Relaxed structures from a DFT study of interstitial O near the interface of amorphous ZrO2 on amorphous Al2O3

They can include metastable forms and reference structures, such as a clean host or a free molecule. Learned potentials proposed many of the starting structures, and made any amorphous part.

A periodic cell (Al52O159Zr40, charge +2), relaxed in r2SCAN:
251
Lattice="11 0 0 0 11 0 0 0 23.5601" pbc="T T T"
O 0.708 4.513 0.121
Zr 0.014 6.537 0.191
Zr 1.112 9.467 0.307
Zr 4.614 2.249 0.425
O 2.314 0.141 0.522
O 9.595 3.095 0.524
O 3.842 5.364 0.499
O 6.942 7.163 0.56
Zr 8.099 1.794 0.797
O 9.865 8.166 1.003
Zr 7.91 8.86 1.004
Zr 4.399 10.003 1.039
O 4.293 7.74 1.448
O 8.49 10.906 1.393
O 1.357 7.634 1.464
O 0.832 1.918 1.634
O 7.437 4.925 1.589
O 6.21 9.768 1.775
Zr 5.386 5.75 1.906
O 4.304 1.035 1.997
O 4.99 3.636 2.043
Zr 10.97 3.772 2.15
O 10.174 5.751 2.1
O 0.576 9.948 2.266
O 6.94 1.616 2.59
Zr 2.006 0.586 2.748
O 3.189 9.816 2.698
Zr 10.612 8.166 2.923
O 1.637 4.288 3.005
O 8.447 8.945 3.095
Zr 2.942 7.867 3.255
Zr 8.324 5.321 3.368
O 3.923 6.094 3.385
O 6.659 6.659 3.387
Zr 7.383 10.752 3.361
Zr 5.169 2.333 3.594
O 9.503 3.562 3.618
O 1.169 7.046 3.954
O 3.259 1.585 4.104
O 6.953 3.918 4.228
O 8.989 0.669 4.265
O 9.402 6.964 4.339
O 0.959 0.734 4.494
O 6.063 9.581 4.474
Zr 2.678 4.87 4.556
O 4.408 3.839 4.745
O 10.941 9.039 4.829
Zr 7.457 7.925 4.877
Zr 8.322 2.487 5.046
O 6.447 1.48 5.207
O 3.411 8.317 5.185
Zr 10.373 10.819 5.52
O 1.711 3.354 5.62
O 7.517 5.976 5.749
Zr 0.059 7.129 5.764
O 8.532 9.512 5.762
Zr 2.365 1.421 5.958
Zr 5.842 4.705 5.997
O 1.645 5.841 6.093
Zr 4.78 9.437 6.135
O 4.192 0.414 6.285
O 10.028 1.965 6.303
O 10.174 5.367 6.443
O 4.184 5.873 6.467
O 6.438 8.273 6.647
O 7.676 3.477 6.739
O 1.417 10.818 6.784
O 4.851 3.214 7.223
Zr 0.676 4.116 7.207
Zr 5.802 1.372 7.42
O 0.982 8.046 7.354
Zr 8.418 5.285 7.586
Zr 2.873 6.894 7.552
O 10.015 10.416 7.578
O 7.822 0.723 7.679
Zr 7.874 9.49 7.665
O 1.577 2.337 7.922
O 8.904 7.47 7.91
O 6.349 5.305 8.033
O 3.658 8.763 7.964
O 5.842 10.303 7.951
Zr 9.562 1.555 8.265
O 9.962 3.721 8.44
Zr 0.854 9.864 8.362
O 1.503 5.479 8.508
O 3.975 0.965 8.889
Zr 5.037 4.183 9.037
O 6.163 2.423 9.252
O 3.889 6.204 9.449
O 0.053 0.693 9.529
Zr 4.357 10.023 9.516
O 8.519 5.536 9.649
O 8.664 9.446 9.667
Zr 2.244 1.76 9.78
O 3.159 3.705 9.805
Zr 9.372 7.365 9.938
O 2.2 10.397 9.902
O 1.615 7.672 10.078
O 0.323 8.378 10.064
O 5.963 8.467 10.118
O 8.964 2.115 10.162
Zr 1.992 5.337 10.452
O 0.818 3.661 10.606
Zr 9.564 4.013 10.642
O 5.836 10.924 10.75
Zr 5.662 1.877 11.142
O 5.542 4.086 11.092
O 10.649 5.989 11.059
Zr 4.745 7.178 11.062
Zr 7.383 9.672 11.229
O 3.734 8.929 11.31
O 3.73 1.633 11.434
Zr 10.212 0.895 11.48
O 8.442 7.791 11.617
Zr 1.65 9.11 11.7
O 1.315 1.426 11.765
O 8.244 0.394 12.007
O 3.094 6.286 12.028
O 8.219 4.39 12.19
O 10.225 2.794 12.306
O 6.209 6.468 12.312
O 10.982 10.126 12.272
Al 0.937 3.197 12.367
Al 6.496 4.695 12.396
Al 10.749 6.267 12.833
Al 2.788 1.238 12.905
O 6.497 2.155 12.986
O 0.972 7.583 13.007
O 0.927 4.911 13.079
Al 7.593 7.309 13.158
O 7.053 9.075 13.16
O 2.171 10.447 13.412
O 2.236 2.85 13.539
Al 8.176 1.373 13.58
O 9.133 6.265 13.679
Al 2.462 6.74 13.681
O 4.3 0.614 13.765
O 9.909 0.791 13.848
O 3.89 4.641 14.141
O 3.523 8.158 14.113
Al 0.352 10.7 14.101
Al 8.418 4.539 14.211
O 6.627 4.562 14.159
Al 5.671 1.46 14.418
O 8.714 2.825 14.527
Al 3.667 10.017 14.461
O 7.094 0.434 14.72
Al 1.818 4.165 14.794
Al 6.933 9.661 14.823
O 6.81 7.307 14.898
O 4.415 5.792 14.993
O 0.946 1.17 15.1
Al 10.343 2.17 15.106
O 1.947 5.977 15.232
Al 4.934 7.595 15.15
O 5.243 9.449 15.3
O 10.986 3.892 15.383
Al 5.372 4.359 15.375
O 10.852 9.635 15.397
O 5.295 2.583 15.718
O 8.27 9.162 15.85
O 8.484 5.199 15.98
O 3.214 10.858 15.984
Al 8.238 7.288 16.093
Al 2.255 1.369 16.245
O 2.479 3.204 16.184
O 10.016 7.076 16.367
O 9.74 1.236 16.506
Al 10.332 5.187 16.578
Al 9.348 10.43 16.567
Al 0.077 8.451 16.696
O 4.316 7.341 16.798
Al 2.343 6.308 16.982
O 5.871 4.771 17.095
O 1.653 7.952 17.363
Al 4.279 10.372 17.358
Al 5.592 2.343 17.5
Al 7.675 4.668 17.522
O 0.779 5.536 17.536
O 7.326 2.835 17.628
O 7.35 7.106 17.639
O 8.06 0.026 17.788
O 5.413 0.655 17.804
Al 8.634 1.684 17.773
O 10.37 9.688 17.825
O 2.516 1.546 17.957
Al 2.556 3.403 17.978
Al 5.613 7.587 17.962
O 9.63 4.378 18.097
O 3.222 5.177 18.067
O 5.482 9.296 18.137
O 2.896 10.102 18.456
O 4.396 3.131 18.638
Al 4.913 4.944 18.649
Al 6.768 10.365 18.78
Al 2.088 8.663 18.922
O 1.168 3.56 19.119
Al 0.167 5.067 19.198
O 7.644 5.132 19.264
O 5.314 6.566 19.33
O 9.225 2.049 19.365
Al 8.005 7.001 19.422
Al 10.658 10.38 19.436
Al 2.611 0.543 19.509
O 9.731 6.907 19.645
O 7.579 8.907 19.574
O 0.795 0.664 19.737
Al 8.826 3.838 19.777
O 0.661 9.008 19.898
O 1.099 6.249 20.222
O 3.037 7.923 20.18
O 6.686 0.434 20.292
Al 0.897 2.347 20.384
O 2.662 2.027 20.528
O 5.313 4.429 20.452
Al 3.919 3.219 20.607
Al 10.978 7.566 20.635
O 9.407 10.75 20.59
Al 8.258 1.266 20.708
O 10.271 4.234 20.736
O 3.707 10.669 20.78
O 7.807 3.022 21.014
Al 2.675 6.32 21.028
Al 5.765 6.083 21.123
O 7.264 7.031 21.13
Al 7.211 8.778 21.285
O 2.945 4.55 21.367
Al 3.946 8.92 21.359
Al 5.256 0.307 21.452
O 5.019 2.229 21.612
O 5.628 9.396 21.679
Al 6.356 3.457 21.813
O 4.372 6.95 21.897
O 0.386 2.401 22.108
O 0.077 8.077 22.346
Al 9.467 10.609 22.341
O 8.438 1.021 22.491
O 6.428 5.071 22.523
Al 10.317 3.855 22.55
O 8.311 9.29 22.575
O 2.008 6.405 22.755
O 9.386 5.502 22.938
O 3.128 8.894 23.047
Al 2.483 4.552 23.137
O 0.019 10.94 23.059
O 5.094 0.355 23.242
O 2.734 2.778 23.449
Al 1.25 1.531 23.459
O 6.551 2.724 23.499
Al 7.723 5.681 23.525
Al 3.518 7.088 23.515

A periodic cell (Al52O159Zr40, charge -1, net moment 1 μB), relaxed in r2SCAN:
251
Lattice="11 0 0 0 11 0 0 0 23.5601" pbc="T T T"
O 0.7 4.51 0.135
Al 3.28 7.132 0.058
Zr 0.017 6.558 0.159
Zr 4.625 2.281 0.422
Zr 1.101 9.459 0.373
O 9.605 3.103 0.516
O 3.726 5.407 0.531
O 2.303 0.145 0.57
O 7.067 7.227 0.561
Zr 8.12 1.799 0.815
Zr 4.465 9.987 1.018
O 10.08 8.284 1.054
Zr 8.021 8.911 1.056
O 1.661 7.543 1.258
O 4.367 7.775 1.394
O 8.58 10.936 1.409
O 7.439 4.962 1.609
O 0.844 1.936 1.667
O 6.292 9.814 1.755
Zr 5.351 5.804 1.871
O 4.318 1.094 1.989
O 5.004 3.684 1.998
O 10.219 5.86 2.117
Zr 10.992 3.805 2.158
O 0.775 9.783 2.399
O 6.94 1.617 2.566
O 3.343 9.876 2.7
Zr 2.087 0.596 2.768
O 1.611 4.318 3.064
Zr 10.635 8.036 3.062
O 8.479 8.938 3.118
Zr 2.955 7.932 3.227
Zr 8.274 5.327 3.422
O 3.922 6.152 3.356
O 6.63 6.684 3.387
Zr 7.388 10.785 3.437
Zr 5.17 2.395 3.589
O 9.482 3.58 3.573
O 1.25 7.032 3.897
O 3.286 1.609 4.12
O 9.053 0.695 4.216
O 6.934 3.906 4.227
O 9.383 6.95 4.397
O 0.982 0.726 4.475
O 6.058 9.561 4.474
Zr 2.636 5.018 4.604
O 4.391 3.939 4.678
Zr 7.452 7.948 4.884
Zr 8.346 2.48 5.032
O 10.918 8.947 4.968
O 6.481 1.417 5.108
O 3.417 8.396 5.134
Zr 10.406 10.813 5.541
O 1.804 3.404 5.632
O 7.52 5.967 5.701
O 8.498 9.61 5.686
Zr 2.336 1.407 5.986
Zr 5.805 4.771 5.977
Zr 10.871 7.143 6.087
O 1.576 5.929 6.18
Zr 4.751 9.428 6.165
O 4.153 0.398 6.251
O 10.037 1.951 6.281
O 10.172 5.158 6.279
O 4.143 5.925 6.465
O 7.716 3.44 6.72
O 6.488 8.298 6.673
O 1.295 10.856 6.791
O 4.859 3.254 7.157
Zr 0.723 4.119 7.206
Zr 5.725 1.402 7.436
O 1.081 8.083 7.473
O 7.77 0.804 7.623
Zr 8.487 5.231 7.55
Zr 7.8 9.69 7.6
O 9.921 10.461 7.606
Zr 2.854 6.907 7.722
O 9.379 7.296 7.663
O 1.573 2.336 7.896
O 5.81 10.352 7.939
O 6.422 5.297 7.962
O 3.739 8.754 7.99
Zr 9.534 1.619 8.26
O 9.997 3.734 8.434
Zr 0.747 9.861 8.473
O 1.548 5.413 8.555
O 3.921 0.982 8.8
Zr 5.084 4.221 9.006
O 6.098 2.382 9.224
O 4.095 6.055 9.425
O 0.025 0.767 9.518
O 8.377 9.265 9.504
O 8.584 5.58 9.585
Zr 4.317 10.086 9.581
Zr 2.212 1.753 9.777
O 3.233 3.616 9.84
O 2.179 10.417 9.846
Zr 9.456 7.437 9.944
O 8.91 2.158 10.13
O 0.042 8.72 10.068
O 5.781 8.524 10.168
O 2.273 7.396 10.258
Zr 2.113 5.319 10.513
O 5.87 0.029 10.682
O 0.808 3.693 10.654
Zr 9.572 4.039 10.655
O 5.716 4.112 10.979
O 10.655 6.061 11.113
Zr 4.506 7.261 11.08
Zr 5.546 1.98 11.16
Zr 7.276 9.639 11.217
O 3.65 1.452 11.373
Zr 10.211 0.814 11.471
O 3.676 9.103 11.461
O 8.45 7.851 11.627
Zr 1.571 8.927 11.587
O 1.278 1.414 11.783
O 8.312 0.244 11.98
O 8.262 4.49 12.187
O 3.255 5.922 12.186
O 6.168 6.548 12.241
O 10.161 2.7 12.274
Al 6.511 4.802 12.347
O 10.985 10.087 12.33
Al 0.873 3.143 12.38
O 6.671 2.082 12.817
Al 2.762 1.173 12.902
Al 10.793 6.271 12.892
O 1.163 7.44 13.028
Al 7.551 7.347 13.146
O 0.697 4.761 13.215
O 6.928 9.099 13.181
Al 8.172 1.328 13.549
O 4.72 3.275 13.489
O 2.138 10.455 13.457
O 2.212 2.851 13.56
O 4.327 0.572 13.711
O 9.143 6.325 13.726
Al 2.803 6.581 13.811
O 9.865 0.737 13.903
O 6.672 4.609 14.117
O 3.615 8.183 14.131
Al 0.356 10.665 14.098
Al 8.444 4.556 14.191
Al 5.571 1.692 14.263
Al 3.663 10.014 14.428
O 8.7 2.823 14.494
O 4.389 5.84 14.639
O 6.99 0.526 14.691
Al 1.541 4.094 14.848
Al 6.846 9.768 14.831
O 6.804 7.286 14.904
O 0.89 1.185 15.132
Al 10.263 2.117 15.134
Al 5.238 4.377 15.141
O 1.969 5.836 15.242
Al 4.95 7.473 15.177
O 10.834 9.624 15.42
O 10.87 3.827 15.525
O 5.214 9.473 15.486
O 5.277 2.615 15.775
O 8.219 9.205 15.813
O 3.202 10.889 15.943
O 8.47 5.179 16.013
Al 8.203 7.329 16.083
Al 2.251 1.37 16.219
O 2.453 3.218 16.16
O 9.968 7.084 16.424
O 9.678 1.217 16.54
Al 9.314 10.42 16.569
Al 10.265 5.189 16.655
Al 0.056 8.446 16.711
O 4.245 7.293 16.824
O 5.785 4.849 17.014
Al 2.347 6.274 16.98
Al 4.351 10.295 17.217
O 1.631 7.923 17.344
Al 5.563 2.299 17.484
Al 7.531 4.68 17.46
O 0.777 5.51 17.528
O 7.28 2.851 17.643
O 7.308 7.154 17.636
O 8.018 0.003 17.814
O 5.395 0.616 17.829
Al 8.564 1.667 17.79
O 10.336 9.684 17.835
O 2.526 1.556 17.932
Al 2.557 3.394 17.963
Al 5.558 7.565 17.967
O 3.196 5.154 18.105
O 9.688 4.379 18.178
O 5.46 9.26 18.195
O 2.931 10.082 18.371
O 4.412 3.129 18.646
Al 4.908 4.941 18.622
Al 6.727 10.349 18.815
Al 2.118 8.66 18.879
O 1.197 3.521 19.148
Al 0.194 5.005 19.195
O 7.618 5.143 19.197
O 5.284 6.553 19.346
Al 2.673 0.508 19.444
O 9.185 2.055 19.362
Al 7.959 7.021 19.42
Al 10.674 10.372 19.432
O 7.554 8.916 19.636
O 0.842 0.634 19.717
O 9.67 6.976 19.678
Al 8.82 3.867 19.753
O 0.687 9 19.865
O 3.045 7.914 20.149
O 1.091 6.247 20.159
O 6.684 0.439 20.319
Al 0.971 2.29 20.397
O 2.724 1.976 20.508
O 5.337 4.432 20.47
Al 3.951 3.205 20.584
Al 10.98 7.566 20.604
O 9.44 10.776 20.592
Al 8.254 1.285 20.721
O 3.743 10.625 20.739
O 10.257 4.255 20.752
O 7.817 3.061 21.028
Al 2.672 6.307 20.983
O 7.223 7.005 21.145
Al 5.701 6.094 21.168
O 2.955 4.525 21.333
Al 7.211 8.752 21.347
Al 3.948 8.875 21.375
Al 5.252 0.299 21.458
O 5.039 2.236 21.615
Al 6.362 3.481 21.83
O 5.627 9.379 21.752
O 4.301 6.956 21.93
O 0.414 2.398 22.102
O 0.051 8.079 22.316
Al 9.492 10.625 22.338
O 8.449 1.027 22.494
Al 10.32 3.854 22.544
O 6.373 5.091 22.594
O 1.928 6.351 22.642
O 8.356 9.293 22.591
O 9.385 5.509 22.952
O 3.078 8.927 23.027
Al 2.462 4.549 23.103
O 0.028 10.956 23.094
O 5.085 0.38 23.237
O 2.733 2.779 23.439
Al 1.248 1.53 23.493
O 6.576 2.725 23.496
Al 7.726 5.698 23.544

A periodic cell (Al52O159Zr40, net moment 2 μB), relaxed in r2SCAN:
251
Lattice="11 0 0 0 11 0 0 0 23.5601" pbc="T T T"
O 0.701 4.506 0.136
Al 3.273 7.129 0.063
Zr 0.015 6.553 0.158
Zr 4.625 2.269 0.421
Zr 1.103 9.454 0.373
O 9.604 3.1 0.517
O 3.724 5.406 0.532
O 2.306 0.14 0.573
O 7.064 7.217 0.561
Zr 8.124 1.791 0.82
O 10.08 8.283 1.048
Zr 8.016 8.902 1.048
Zr 4.465 9.981 1.026
O 1.661 7.537 1.258
O 4.364 7.773 1.397
O 8.579 10.928 1.418
O 7.439 4.954 1.608
O 0.843 1.932 1.662
O 6.294 9.807 1.754
Zr 5.35 5.801 1.869
O 4.325 1.085 1.991
O 5.003 3.677 1.995
O 10.209 5.857 2.115
Zr 10.99 3.797 2.154
O 0.774 9.78 2.397
O 6.948 1.612 2.584
O 3.342 9.871 2.713
Zr 2.084 0.593 2.763
O 1.613 4.315 3.054
Zr 10.627 8.041 3.056
O 8.479 8.928 3.112
Zr 2.949 7.93 3.232
Zr 8.28 5.327 3.41
O 3.919 6.15 3.356
O 6.629 6.681 3.387
Zr 7.4 10.773 3.431
Zr 5.17 2.391 3.584
O 9.482 3.581 3.573
O 1.239 7.038 3.899
O 3.281 1.611 4.114
O 9.052 0.708 4.215
O 6.934 3.911 4.225
O 9.379 6.951 4.399
O 0.975 0.735 4.47
O 6.047 9.562 4.464
Zr 2.635 5.01 4.592
O 4.389 3.931 4.677
Zr 7.444 7.942 4.878
Zr 8.342 2.488 5.029
O 10.907 8.956 4.965
O 6.468 1.436 5.141
O 3.408 8.38 5.154
Zr 10.402 10.822 5.529
O 1.793 3.408 5.632
O 7.511 5.972 5.709
O 8.481 9.627 5.669
Zr 2.332 1.419 5.973
Zr 5.805 4.763 5.971
Zr 10.869 7.144 6.072
Zr 4.751 9.44 6.145
O 1.57 5.926 6.165
O 4.146 0.409 6.254
O 10.032 1.966 6.286
O 10.161 5.16 6.281
O 4.139 5.919 6.45
O 7.698 3.446 6.723
O 6.482 8.307 6.667
O 1.296 10.867 6.785
O 4.841 3.259 7.163
Zr 0.712 4.128 7.202
Zr 5.736 1.417 7.404
Zr 8.473 5.237 7.547
O 1.078 8.095 7.454
O 7.773 0.81 7.63
Zr 7.795 9.698 7.585
O 9.918 10.465 7.594
Zr 2.858 6.915 7.673
O 9.372 7.301 7.663
O 1.557 2.344 7.901
O 5.806 10.365 7.925
O 6.405 5.303 7.965
O 3.737 8.757 7.984
Zr 9.534 1.63 8.259
O 9.986 3.745 8.444
Zr 0.735 9.871 8.447
O 1.517 5.46 8.545
O 3.922 0.99 8.819
Zr 5.074 4.227 9.006
O 6.118 2.402 9.207
O 4.067 6.072 9.422
O 0.012 0.772 9.521
O 8.377 9.273 9.494
O 8.561 5.587 9.587
Zr 4.316 10.081 9.551
Zr 2.222 1.775 9.767
O 3.199 3.645 9.797
Zr 9.449 7.445 9.917
O 2.17 10.415 9.852
O 8.907 2.173 10.146
O 0.036 8.731 10.05
O 5.781 8.512 10.17
O 2.262 7.42 10.313
Zr 2.106 5.338 10.482
O 5.869 0.006 10.661
O 0.791 3.738 10.661
Zr 9.55 4.061 10.652
O 5.65 4.092 11.006
Zr 5.595 1.948 11.126
O 10.623 6.074 11.116
Zr 4.484 7.281 11.076
Zr 7.287 9.638 11.204
O 3.677 1.535 11.385
Zr 10.204 0.857 11.472
Zr 1.565 9.004 11.533
O 3.682 9.133 11.467
O 8.422 7.833 11.603
O 1.283 1.452 11.771
O 8.299 0.267 11.977
O 8.212 4.494 12.21
O 3.231 5.948 12.215
O 10.161 2.752 12.29
O 6.117 6.535 12.277
O 10.973 10.12 12.315
Al 0.871 3.192 12.381
Al 6.456 4.785 12.362
O 6.647 2.106 12.838
Al 2.764 1.206 12.889
Al 10.742 6.295 12.881
Al 7.53 7.342 13.124
O 1.081 7.499 13.055
O 0.722 4.829 13.247
O 6.937 9.093 13.168
O 2.134 10.471 13.441
Al 8.164 1.342 13.549
O 2.202 2.872 13.557
O 4.313 0.587 13.714
O 4.687 3.313 13.658
O 9.105 6.338 13.728
Al 2.608 6.702 13.701
O 9.871 0.766 13.893
O 3.58 8.164 14.133
Al 0.352 10.678 14.089
O 6.614 4.616 14.153
Al 8.412 4.561 14.182
Al 5.573 1.674 14.281
Al 3.652 10.027 14.413
O 8.69 2.837 14.507
O 6.998 0.513 14.682
O 4.468 5.803 14.7
Al 1.595 4.077 14.847
Al 6.865 9.759 14.814
O 6.786 7.285 14.897
O 0.902 1.19 15.134
Al 10.271 2.128 15.132
O 2.204 5.808 15.228
Al 4.958 7.556 15.171
Al 5.272 4.26 15.274
O 5.214 9.454 15.429
O 10.838 9.629 15.412
O 10.91 3.832 15.515
O 5.334 2.521 15.85
O 8.224 9.19 15.809
O 3.213 10.871 15.95
O 8.474 5.175 16.001
Al 8.216 7.308 16.061
Al 2.262 1.357 16.225
O 2.51 3.207 16.158
O 9.994 7.074 16.395
O 9.685 1.215 16.534
Al 10.28 5.185 16.636
Al 9.317 10.415 16.566
Al 0.067 8.448 16.705
O 4.255 7.247 16.797
O 5.801 4.808 17.038
Al 2.408 6.283 17.011
O 1.65 7.921 17.338
Al 4.33 10.298 17.254
Al 7.567 4.68 17.481
O 0.818 5.5 17.475
Al 5.602 2.255 17.562
O 7.326 7.108 17.621
O 7.309 2.845 17.689
Al 8.593 1.657 17.806
O 10.342 9.676 17.83
O 8.023 10.998 17.813
O 5.399 0.579 17.897
O 2.542 1.543 17.935
Al 2.583 3.377 17.973
Al 5.581 7.528 17.953
O 3.228 5.138 18.124
O 5.472 9.226 18.136
O 9.695 4.394 18.163
O 2.923 10.076 18.386
O 4.428 3.105 18.672
Al 4.935 4.912 18.665
Al 6.723 10.333 18.808
Al 2.111 8.652 18.891
O 1.2 3.516 19.123
Al 0.21 5.008 19.173
O 7.629 5.13 19.217
O 5.305 6.541 19.344
O 9.22 2.048 19.375
Al 7.965 7.005 19.427
Al 10.674 10.366 19.432
Al 2.666 0.504 19.464
O 7.541 8.893 19.619
O 0.836 0.634 19.712
O 9.681 6.964 19.66
Al 8.835 3.857 19.763
O 0.685 8.994 19.868
O 1.107 6.251 20.129
O 3.057 7.907 20.144
O 6.698 0.423 20.323
Al 0.952 2.296 20.39
O 2.708 1.979 20.514
O 5.338 4.426 20.484
Al 3.945 3.195 20.608
Al 10.981 7.555 20.602
O 9.436 10.758 20.59
Al 8.265 1.272 20.726
O 10.28 4.25 20.743
O 3.745 10.623 20.743
O 7.825 3.048 21.026
Al 2.677 6.302 20.985
Al 5.71 6.089 21.185
O 7.233 6.998 21.151
O 2.951 4.521 21.334
Al 7.214 8.748 21.34
Al 3.949 8.87 21.38
Al 5.26 0.287 21.461
O 5.044 2.224 21.617
O 5.63 9.37 21.741
Al 6.371 3.467 21.837
O 4.303 6.949 21.931
O 0.409 2.392 22.101
O 0.044 8.066 22.309
Al 9.498 10.613 22.338
O 8.461 1.019 22.499
Al 10.324 3.849 22.546
O 6.379 5.079 22.598
O 1.924 6.347 22.637
O 8.355 9.287 22.587
O 9.387 5.5 22.944
O 3.077 8.922 23.026
Al 2.461 4.545 23.107
O 0.035 10.947 23.086
O 5.086 0.366 23.238
O 2.735 2.773 23.434
Al 1.249 1.524 23.488
O 6.579 2.711 23.5
Al 7.731 5.69 23.546
